Computed values

Task: estimate the r²SCAN result for LiO6TaTe in P-1, No. 2.
Answer: density 6.68 g/cm³ and cohesive energy 5.28 eV/atom

Task: estimate the r²SCAN result for Fe7Rh in Im-3m, No. 229.
Answer: density 8.43 g/cm³, energy above competing phases 7 meV/atom, cohesive energy 4.84 eV/atom and states at Fermi level 0.75 per eV per atom

Task: estimate the r²SCAN result for CTaW in P2_12_12, No. 18 (NM calculation).
Answer: density 16.00 g/cm³, cohesive energy 8.23 eV/atom and states at Fermi level 0.35 per eV per atom

Task: estimate the PBE result for NaB2F7 in C2.
Answer: density 1.74 g/cm³, energy above competing phases 3 meV/atom and cohesive energy 5.06 eV/atom

Task: estimate the r2SCAN+U result for FeMoO7V in R3, No. 146.
Answer: density 3.00 g/cm³ and energy above competing phases 7 meV/atom

Q: What does r2SCAN+rVV10 give for N3P2RbS in C2/m, No. 12?
A: The density is 3.03 g/cm³, the energy above competing phases is 2 meV/atom and the cohesive energy is 4.42 eV/atom.

Q: What does r2SCAN+U give for Ba2FeO6Pa in Fm-3m, No. 225?
A: The density is 7.29 g/cm³ and the energy above competing phases is -18 meV/atom.

Q: What does r²SCAN give for Cs2H2Pd in I4/mmm, No. 139?
A: The density is 4.60 g/cm³, the energy above competing phases is -10 meV/atom and the cohesive energy is 2.33 eV/atom.

Q: What does r2SCAN+rVV10 give for GdWO3N in P1?
A: The density is 8.77 g/cm³, the energy above competing phases is 36 meV/atom and the cohesive energy is 6.91 eV/atom.

Q: What does r²SCAN give for B3P5W in P6_3mc, No. 186?
A: The density is 5.19 g/cm³, the energy above competing phases is 23 meV/atom, the cohesive energy is 5.27 eV/atom and the states at Fermi level is 0.04 per eV per atom.

Q: What does r2SCAN+rVV10 give for Sr2CrRuO6 in R-3?
A: The density is 6.07 g/cm³, the energy above competing phases is -61 meV/atom and the cohesive energy is 5.64 eV/atom.

Q: What does r²SCAN give for LaPdSTe2Y in Cmcm, No. 63?
A: The density is 6.65 g/cm³, the energy above competing phases is 18 meV/atom and the cohesive energy is 4.97 eV/atom.

Q: What does r2SCAN+rVV10 give for LuPS4 in P2_1/c, No. 14?
A: The density is 4.04 g/cm³, the energy above competing phases is -73 meV/atom and the cohesive energy is 4.58 eV/atom.

Task: estimate the r2SCAN+U result for Mn4Na3O24Pd8 in C2/m, No. 12.
Answer: density 4.78 g/cm³ and energy above competing phases 53 meV/atom

Task: estimate the PBE result for rock-salt STb.
Answer: density 7.41 g/cm³ and states at Fermi level 0.45 per eV per atom
When it is measured, the density is 7.56 g/cm³ (NaCl type).

Task: estimate the r²SCAN result for B4MoTi in P6/mmm, No. 191.
Answer: density 6.03 g/cm³, energy above competing phases 70 meV/atom, cohesive energy 6.54 eV/atom and states at Fermi level 0.37 per eV per atom

Task: estimate the r2SCAN+rVV10 result for BaCl3Cs in I4/mcm, No. 140.
Answer: density 3.20 g/cm³, energy above competing phases 86 meV/atom and cohesive energy 4.06 eV/atom

Task: estimate the r²SCAN result for Au5Y in F-43m, No. 216.
Answer: density 15.28 g/cm³, energy above competing phases 47 meV/atom, cohesive energy 4.01 eV/atom and states at Fermi level 0.49 per eV per atom

Q: What does r²SCAN give for PtScSi in Pnma, No. 62?
A: The density is 8.95 g/cm³, the energy above competing phases is -56 meV/atom, the cohesive energy is 6.06 eV/atom and the states at Fermi level is 0.36 per eV per atom.

Task: estimate the PBE result for B2Nb3Ru5 in P4/mbm, No. 127.
Answer: density 9.95 g/cm³, energy above competing phases -61 meV/atom, cohesive energy 7.18 eV/atom and states at Fermi level 0.22 per eV per atom

Q: What does r²SCAN give for F3HfNb in Pmmm, No. 47?
A: The density is 5.36 g/cm³, the energy above competing phases is 1008 meV/atom, the cohesive energy is 5.13 eV/atom and the states at Fermi level is 0.50 per eV per atom.

Q: What does r²SCAN give for Cs2IrCl6 in I4/mmm?
A: The density is 4.05 g/cm³, the energy above competing phases is -139 meV/atom and the cohesive energy is 3.30 eV/atom.

Q: What does r²SCAN give for CrGaMgS4 in Imma, No. 74?
A: The density is 3.48 g/cm³, the energy above competing phases is 29 meV/atom and the cohesive energy is 3.97 eV/atom.

Task: estimate the r2SCAN+rVV10 result for Br6Cs3Sb in Fm-3m, No. 225.
Answer: density 3.68 g/cm³, energy above competing phases 103 meV/atom and cohesive energy 2.86 eV/atom